Calculated properties

| Crystal | Symmetry | System | Functional | Remark | Result |
|---|---|---|---|---|---|
| InScY2N4 | Cmmm, No. 65 | - | r2SCAN meta-GGA | - | lattice constant a 6.703 Å; lattice constant b 9.528 Å; lattice constant c 3.372 Å |
| Ni5Pt6Si | C2/m, No. 12 | - | r2SCAN meta-GGA | doubtful: the run may have ended in a false, metastable or unconverged electronic or spin state | lattice constant a 3.865 Å; lattice constant b 11.60 Å; lattice constant c 7.033 Å |
| Sn2CaSrTe4 | P2/m, No. 10 | substitutional Ge on the Sn site (site 1 of 2), 1 in 8 | r2SCAN meta-GGA | - | lattice constant a 7.903 Å; lattice constant b 4.562 Å; lattice constant c 7.966 Å; mean distance from the doped site to its 6 nearest neighbours 3.146 Å; change in volume per atom -0.965 % |
| orthorhombic HgO | - | substitutional Ge on the Hg site, 1 in 16 | r²SCAN+rVV10 | - | lattice constant a 6.629 Å; lattice constant b 5.270 Å; lattice constant c 3.636 Å; mean distance from the doped site to its 2 nearest neighbours 1.752 Å; change in volume per atom -1.358 % |
| RuWTaTi | P4mm, No. 99 | - | r2SCAN meta-GGA | - | lattice constant a 3.149 Å; lattice constant c 6.348 Å |
| AlAuY | Pnma, No. 62 | substitutional Ga on the Au site, 1 in 8 | r2SCAN meta-GGA | - | lattice constant a 7.208 Å; lattice constant b 4.446 Å; lattice constant c 7.760 Å; mean distance from the doped site to its 4 nearest neighbours 2.695 Å; change in volume per atom -0.082 % |
| SnGeSSe3 | P2_1/m, No. 11 | - | r²SCAN+D3(BJ) | - | lattice constant a 6.150 Å; lattice constant b 3.675 Å; lattice constant c 12.68 Å |
| L12 Ni3Si | - | substitutional Cd on the Si site, 1 in 8 | r2SCAN meta-GGA | - | lattice constant a 3.493 Å; mean distance from the doped site to its 12 nearest neighbours 2.563 Å; change in volume per atom 2.500 % |
| Pd3CaBa2O6 | Fmmm, No. 69 | substitutional Sr on the Ba site (8-fold site), 25% Sr | HSE06 hybrid DFT | - | lattice constant a 8.733 Å; lattice constant b 11.36 Å; lattice constant c 14.91 Å; mean distance from the doped site to its 8 nearest neighbours 2.727 Å; change in volume per atom -2.203 % |
| CrMoW3N5 | P3m1, No. 156 | substitutional Zr on the W site (site 2 of 3), 1 in 12 | r2SCAN meta-GGA | - | lattice constant a 2.850 Å; lattice constant c 14.03 Å; mean distance from the doped site to its 6 nearest neighbours 2.247 Å; change in volume per atom 0.953 % |
| Ba2InSbSe5 | P21 | Cl substituting for Se (next to 1 In and 2 Sb), 1 in 20 | r2SCAN meta-GGA | doubtful: the cells may differ in a second way, such as a distortion that only some of them made, so their differences needn't come from the stated change | lattice constant a 4.438 Å; lattice constant b 13.08 Å; lattice constant c 9.854 Å; mean distance from the doped site to its 3 nearest neighbours 3.100 Å; change in volume per atom 1.160 % |
| Rb2LaBiS4 | P2/m | - | HSE06 hybrid DFT | - | lattice constant a 7.324 Å; lattice constant b 4.235 Å; lattice constant c 8.055 Å |
| In4MnMgS8 | R3m, No. 160 | substitutional Hg on the In site (4-fold site), 1 in 8 | DFT (PBEsol) | not the ground state | lattice constant a 7.594 Å; lattice constant c 18.32 Å; mean distance from the doped site to its 4 nearest neighbours 2.543 Å; change in volume per atom -0.675 % |
| Ag2KCs3Sb2 | Pm, No. 6 | - | HSE06 hybrid DFT | - | lattice constant a 6.899 Å; lattice constant b 6.720 Å; lattice constant c 7.421 Å; density 4.513 g/cm³; mean distance to the nearest neighbour 3.273 Å; β of the conventional cell 106.4 ° |
| Y2CaSe4 | Imma, No. 74 | - | r2SCAN meta-GGA | - | lattice constant a 8.293 Å; lattice constant b 8.328 Å; lattice constant c 11.49 Å |
| D019 AlTi3 | - | substitutional Cr on the Al site, 1 in 6 | r2SCAN meta-GGA | - | lattice constant a 5.748 Å; lattice constant c 4.638 Å; mean distance from the doped site to its 12 nearest neighbours 2.854 Å; change in volume per atom 0.178 % |